| Crystal | Space group | Theory | Result |
|---|---|---|---|
| La4RuAu | C2/c | DFT-r2SCAN | DOS(E$_F$) (with SOC) 0.96 per eV per atom |
| BaIn$_2$Sn$_2$ | I4/mmm | DFT-r2SCAN | DOS(E$_F$) (with SOC) 0.45 per eV per atom |
| Ce$_3$Na$_5$Te$_8$ | R$\bar{3}$m | r2SCAN+rVV10 | DOS(E$_F$) (with SOC) 0.70 per eV per atom |
| CaCu$_3$Sn$_2$ | C2/m | DFT-r2SCAN | DOS(E$_F$) (with SOC) 0.35 per eV per atom |
| Hf$_5$PdZn$_4$ | P4/mmm | DFT-r2SCAN | DOS(E$_F$) (with SOC) 0.45 per eV per atom |
| IrNb$_2$Ti$_8$ | C2/m | DFT-r2SCAN | DOS(E$_F$) (with SOC) 1.04 per eV per atom; E$_{coh}$ (SOC) 5.32 eV per atom |
| Mg6PdAu3 | P21/m | DFT-r2SCAN | DOS(E$_F$) (with SOC) 0.29 per eV per atom |
| CuPt$_2$Sn | Pmmn | DFT-r2SCAN | DOS(E$_F$) (with SOC) 0.30 per eV per atom |
| Hf4AgAuN2 | Amm2 | DFT-r2SCAN | DOS(E$_F$) (with SOC) 0.27 per eV per atom |
| Nb$_8$PdSb$_4$Si$_2$ | I$\bar{4}$2m | DFT-r2SCAN | DOS(E$_F$) (with SOC) 0.52 per eV per atom |
| Pt$_8$Y | I4/mmm | DFT-r2SCAN | DOS(E$_F$) (with SOC) 1.07 per eV per atom; E$_{coh}$ (SOC) 5.45 eV per atom |
| La2Ir4Sn3Ge | P-4m2 | DFT-r2SCAN | DOS(E$_F$) (with SOC) 0.55 per eV per atom |
| Li$_2$Pt | P6/mmm | DFT-r2SCAN | DOS(E$_F$) (with SOC) 0.23 per eV per atom; E$_{coh}$ (SOC) 3.30 eV per atom |
| Ga$_2$Pt$_2$Sr | I4/mmm | DFT-r2SCAN | DOS(E$_F$) (with SOC) 0.34 per eV per atom |
| AsBa$_6$I$_3$Se$_2$ | C2/m | r2SCAN+rVV10 | DOS(E$_F$) (with SOC) 0.39 per eV per atom |
| BiGe$_5$Y$_8$ | I$\bar{4}$ | DFT-r2SCAN | DOS(E$_F$) (with SOC) 0.50 per eV per atom |
| CaIrO$_6$Sc | P$\bar{3}$1c | DFT-r2SCAN | DOS(E$_F$) (with SOC) 0.47 per eV per atom; E$_{coh}$ (SOC) 5.37 eV per atom |
| Nb$_5$Ta$_2$Ti$_2$ | P$\bar{1}$ | DFT-r2SCAN | DOS(E$_F$) (with SOC) 1.43 per eV per atom; E$_{coh}$ (SOC) 6.21 eV per atom |
| BiLa$_4$Se$_3$ | I4/mmm | r2SCAN+rVV10 | DOS(E$_F$) (with SOC) 0.56 per eV per atom |
| Rh$_5$RuTa$_6$ | Immm | DFT-r2SCAN | DOS(E$_F$) (with SOC) 0.75 per eV per atom; E$_{coh}$ (SOC) 6.92 eV per atom |
| HfPd$_5$Sc$_4$ | P4/mmm | DFT-r2SCAN | DOS(E$_F$) (with SOC) 0.72 per eV per atom |
| Sr2Au3ZnGe4 | P-4m2 | DFT-r2SCAN | DOS(E$_F$) (with SOC) 0.33 per eV per atom |
| Ba$_6$Cl$_2$Se$_3$Te | C2/m | r2SCAN+rVV10 | DOS(E$_F$) (with SOC) 0.33 per eV per atom |
| Hf$_4$SnV | C2/c | DFT-r2SCAN | DOS(E$_F$) (with SOC) 1.01 per eV per atom |
| Ir$_2$SrTiZr | I$\bar{4}$m2 | DFT-r2SCAN | DOS(E$_F$) (with SOC) 0.68 per eV per atom |
| AuTi$_3$Zn$_2$ | P4/mmm | DFT-r2SCAN | DOS(E$_F$) (with SOC) 0.52 per eV per atom |
| ZrPt6Sn | P4/mmm | DFT-r2SCAN | DOS(E$_F$) (with SOC) 0.21 per eV per atom |
| AgSb$_2$Se$_4$ | C2/m | r2SCAN+rVV10 | DOS(E$_F$) (with SOC) 0.35 per eV per atom |
| Sc$_{13}$Sn$_2$ | P$\bar{1}$ | DFT-r2SCAN | DOS(E$_F$) (with SOC) 1.05 per eV per atom |
| Ca$_2$PtZn$_2$ | C2/c | DFT-r2SCAN | DOS(E$_F$) (with SOC) 0.42 per eV per atom; E$_{coh}$ (SOC) 3.04 eV per atom |
| BIr$_2$LaRh | P4/mmm | DFT-r2SCAN | DOS(E$_F$) (with SOC) 0.70 per eV per atom; E$_{coh}$ (SOC) 6.20 eV per atom |
| Ba$_2$Sb$_3$ | Immm | r2SCAN+rVV10 | DOS(E$_F$) (with SOC) 0.42 per eV per atom |